DFT results

The (001) surface plane of LaIrGe2 (Cmcm) (film 8.7 angstroms in thickness) was studied in HSE06 (remark: doubtful: it includes the strain energy of another functional's geometry), where its surface energy per unit area equals 1.17 J m⁻².
The (010) surface plane of Pd5Se4 (P21/c) (film 9.2 angstroms in thickness) was studied in r2SCAN, where its surface energy per unit area equals 0.86 J m⁻².
The (10-10) surface plane of ZrAuIn (P-62m) (film 18.7 angstroms in thickness) was studied in LDA (remark: doubtful: it includes the strain energy of another functional's geometry), where its surface energy per unit area equals 1.88 J m⁻².
Within PBEsol, the (010) surface plane of Co5Pt6Cu (Cmmm) (film 5.7 angstroms in thickness) is found to have a surface energy per unit area of 2.67 J m⁻².
The (001) surface plane of Sr8N4O (F-43m) (film 16.2 angstroms in thickness) was studied in vdW-DF-cx, where its surface energy per unit area equals 0.76 J m⁻².
The (001) surface plane of Ti2NbPd8 (C2/m) (film 6.0 angstroms in thickness) was studied in PBEsol, where its surface energy per unit area equals 2.03 J m⁻².
The (100) surface plane of Ti2Si (I4/mcm) (film 15.2 angstroms in thickness) was studied in PBEsol, where its surface energy per unit area equals 2.89 J m⁻².
Within PBEsol, the (100) surface of Al5P4Sb (I-4) (8.8 Å film) is found to have a surface energy per unit area of 1.41 J m⁻².
Within r2SCAN, the (100) surface of YAg8 (I4/mmm) (8.8 Å film) is found to have a surface energy per unit area of 0.99 J m⁻².
The (100) surface plane of SrRh2Zn2 (I4/mmm) (film 10.6 angstroms in thickness) was studied in r2SCAN, where its surface energy per unit area equals 1.23 J m⁻².
Within HSE06, the (101) surface of SrNi4Ga2 (I4/mcm) (7.9 Å film) (remark: doubtful: it includes the strain energy of another functional's geometry) is found to have a surface energy per unit area of 1.22 J m⁻².
Within HSE06, the (110) surface plane of IrIn3 (Pnma) (film 8.3 angstroms in thickness) (remark: doubtful: it includes the strain energy of another functional's geometry) is found to have a surface energy per unit area of 0.91 J m⁻².
The (11-20) surface of Ni3N (P6322) (11.4 Å film) was studied in GAM (remark: doubtful: it includes the strain energy of another functional's geometry), where its surface energy per unit area equals 1.58 J m⁻².
The (10-11) surface of Sc4HfAl2 (R-3m) (8.2 Å film) was studied in SevenNet-l3i5 (machine-learned potential), where its surface energy per unit area equals 1.24 J m⁻².
Within mBEEF, the (11-20) surface of Cs2PbF6 (P-3m1) (12.8 Å film) (remark: doubtful: it includes the strain energy of another functional's geometry) is found to have a surface energy per unit area of 0.31 J m⁻².
The (10-11) surface of Co3Ni2 (R-3m) (8.5 Å film) was studied in PBEsol, where its surface energy per unit area equals 2.86 J m⁻².
Within LDA, the (11-20) surface plane of LaNiGe (P63/mmc) (film 8.2 angstroms in thickness) (remark: doubtful: it includes the strain energy of another functional's geometry) is found to have a surface energy per unit area of 1.50 J m⁻².
The (100) surface plane of UGeTe (I4/mmm) (film 4.1 angstroms in thickness) was studied in LDA (remark: doubtful: it includes the strain energy of another functional's geometry), where its surface energy per unit area equals 1.20 J m⁻².
Within AM05, the (10-10) surface plane of Pb4S2SeTe (R-3m) (film 3.7 angstroms in thickness) (remark: doubtful: it includes the strain energy of another functional's geometry) is found to have a surface energy per unit area of 0.44 J m⁻².
The (100) surface of InPd4Sb3 (Imm2) (8.1 Å film) was studied in PBEsol, where its surface energy per unit area equals 1.01 J m⁻².
The (101) surface of Zr4CuAs (P4/mcc) (4.1 Å film) was studied in PBEsol, where its surface energy per unit area equals 1.73 J m⁻².
The (110) surface plane of MgSc2Hf (P4/mmm) (film 11.3 angstroms in thickness) was studied in rev-vdW-DF2 (remark: doubtful: it includes the strain energy of another functional's geometry), where its surface energy per unit area equals 1.36 J m⁻².
The (10-10) surface plane of MAX-phase Hf2AlC (film 8.4 angstroms in thickness) was studied in r2SCAN, where its surface energy per unit area equals 2.48 J m⁻².
The (101) surface of Ga2Te5 (I4/m) (15.4 Å film) was studied in r2SCAN, where its surface energy per unit area equals 0.29 J m⁻².
Within PBEsol, the (11-20) surface plane of RuCoNi2 (P-6m2) (film 7.6 angstroms in thickness) is found to have a surface energy per unit area of 2.83 J m⁻².
Within r2SCAN+rVV10, the (001) surface plane of MgCdO2 (Pmmn) (film 12.8 angstroms in thickness) is found to have a surface energy per unit area of 1.57 J m⁻².
Within PBEsol, the (100) surface plane of CaMg2Cu4 (I4/mmm) (film 13.1 angstroms in thickness) is found to have a surface energy per unit area of 1.30 J m⁻².
The (100) surface of NbVB (I4/mmm) (9.9 Å film) was studied in r2SCAN, where its surface energy per unit area equals 3.40 J m⁻².
The (10-10) surface of Li2IrSi3 (P63/mmc) (4.3 Å film) was studied in r2SCAN+SOC (remark: doubtful: it includes the strain energy of another functional's geometry), where its surface energy per unit area equals 0.96 J m⁻².
The (10-10) surface plane of MAX-phase Ti2GaC (film 10.5 angstroms in thickness) was studied in PBEsol, where its surface energy per unit area equals 2.83 J m⁻².
Within PBEsol, the (100) surface plane of Na3GaI4 (I4/mmm) (film 12.8 angstroms in thickness) is found to have a surface energy per unit area of 0.12 J m⁻².
Within MACE-MPA-0 (machine-learned potential), the (110) surface of TaPd (P4/mmm) (3.9 Å film) is found to have a surface energy per unit area of 2.28 J m⁻².